DFT results

According to LDA on PBEsol geometries, randomly distributed substitutional Cu on Ru sites in cubic ruthenium aluminide [Pm-3m] (Ru-site fraction 24%, overall site fraction 11.8/100) has a DOS at E_F of 0.40 states/(eV atom).
At the r²SCAN level, an In atom (bonded to 6 O; 3.40 Å from the defect) at an O vacancy holding two H (charge +2; as one H on metal and a hydroxyl; the missing O was bonded to 3 Ga; nearest metals Ga at 1.6 Å, Ga at 2.1 Å, Ga at 2.7 Å, Ga at 2.9 Å and In at 3.4 Å) in amorphous InGaZnO4 quenched at 3 K/ps (remark: such values missed their lab check, which had only other elements; a learned potential made the glass; includes a lasting rearrangement of the glass) shows a ¹¹⁵In NQCC (C_Q) of -165 MHz and an EFG asymmetry parameter η of 0.60.
According to HSE06, oxygen vacancy near the a-Al2O3/a-SiO2 interface (2.1 Å into a-Al2O3 from interface 2, 3 Al neighbors (E_F = E_VBM of a-Al2O3, μ set by O2 molecules)) (remark: one site in one model; includes a wider rearrangement of the stack; not checked against measurements) has a formation energy of the +1 charge state of 3.04 eV.
According to r²SCAN, zinc impurity at the (11-21)[1-100] symmetric tilt boundary in hexagonal close-packed ruthenium (solute at the Ru site with the most free volume, 1 atom per 0.84 nm²) (remark: this method missed its lab check) has a segregation energy ΔE_seg from a bulk Ru substitutional site (negative if bound) of -0.57 eV.
At the RPBE on r2SCAN geometries level, the recoil ejection of N from the surface of β-Si3N4(0001) surface with 6.0 OH/nm² and 6.0 NH/nm² (N recoil perpendicular to and away from the surface, site 1.18 Å below the outermost atom, 3 N–Si surface bonds, cell area 1.50 nm², 0 K) (remark: not checked against measurements) shows an unrelaxed removal energy of neutral N (all atoms fixed) of 10.93 eV.
According to scalar-relativistic ωB97M-V, an isolated pair of neutral V and Kr atoms (lowest electronic state found, classical scattering by the repulsive part of the potential, by centre-of-mass energy) (remark: not checked against measurements) has a cross section for momentum transfer at an energy of 100 eV of 4.13 Å², a cross section for momentum transfer at an energy of 300 eV of 2.47 Å², a cross section for momentum transfer at an energy of 1000 eV of 1.26 Å² and a cross section for momentum transfer at an energy of 3000 eV of 0.616 Å².
At the ωB97X-D3(BJ) level, gas-phase ligand exchange between Rh(CH2CHCH2)3 and SiH3N(CH3)2 to give Rh(CH2CHCH2)2(N(CH3)2) and SiH3CH2CHCH2 shows a d(Rh-C) for the reacting bond of reactant 1 of 2.13 angstrom, a Mayer bond order of the reacting Rh-C bond in the first reactant of 1.77, a Hirshfeld partial charge on the Rh atom of the first reactant of 0.39 e, a reacting Si-N bond distance in reactant 2 of 1.72 angstrom, a MBO(Si–N) for the reacting bond in the second reactant of 1.11 and a Hirshfeld partial charge on the Si atom of the second reactant of 0.34 e.
At the r2SCAN+rVV10//rev-vdW-DF2 level, the sublimation 1/2 Al2(C7H10F6NO2)2(Me)4(s) → AlC9F6H16NO2(g) (C7H10F6NO2 has SMILES COCCNCC([O-])(C(F)(F)F)C(F)(F)F) (hypothetical molecular crystal built by substitution into the In analogue's structure, P21/c, 2 f.u. per primitive cell) (remark: the same calculation in rev-vdW-DF2 missed its lab check on differences between like compounds) shows a vibrationless sublimation energy Δ_subE at 0 K of 123.2 kJ/mol and a sublimation enthalpy ΔH_sub at 298 K of 116.3 kJ/mol.
According to LC-ωPBE-D3(BJ)/SMD//B3LYP-D4, the reaction of the HF2⁻ ion with GeH2(SiH3)-H (a cluster model of SiGe) in water that breaks the Ge-H bond (3 extra explicit H2O, [etchant] = 1 M, direct route, no adduct) (remark: this method missed its lab check; the change with temperature is unreliable; ωB97M-V's barriers for Ge and SiGe are far above those from measured etch rates) has a log10 k (Eyring, per bond, k in s⁻¹, 80 °C, 1 M etchant) of -8.5.
At the transition-state theory on rev-vdW-DF2 level, an isolated Al atom on pristine W2N(001) (tetragonal, prototype β-Mo2N) (remark: the same calculation in r2SCAN+rVV10 missed its lab check on barriers; the surface is metastable, as it has a lower form) shows a single-path hopping rate in the most favourable direction at 25 °C of 0.00043 s⁻¹, a single-path hopping rate in the most favourable direction at 100 °C of 0.78 s⁻¹, a single-path hopping rate in the most favourable direction at 250 °C of 4000 s⁻¹ and a single-path hopping rate in the most favourable direction at 400 °C of 460000 s⁻¹.
At the a collision-limit estimate on ωB97M(2)//PBE0-D3(BJ) level, the gas-phase reaction GaH2Br → GaH2 + Br (remark: not checked against measurements) shows an upper limit of log10 k∞ (k∞ in s⁻¹) at 200 °C of -26.7, an upper limit of log10 k∞ (k∞ in s⁻¹) at 300 °C of -19.2 and an upper limit of log10 k∞ (k∞ in s⁻¹) at 400 °C of -14.0.
At the harmonic transition-state theory on rev-vdW-DF2 level, W(CO)6* → W(CO)5* + CO* on W(110) (remark: this method missed its lab check on barriers; the path may rise further; only an estimate, as no saddle converged) shows a log10(k_1/s⁻¹), forward step, T = 200 °C of 7.8, a log10(k_1/s⁻¹), forward step, T = 300 °C of 8.4, a log10(k_1/s⁻¹), forward step, T = 400 °C of 8.9, a 300 °C reverse rate constant per site at unit coverages, log10(k/s⁻¹) of -40.9 and a log10 of the fraction of gas-phase collisions with the surface that lead to reaction at 300 °C of -5.6.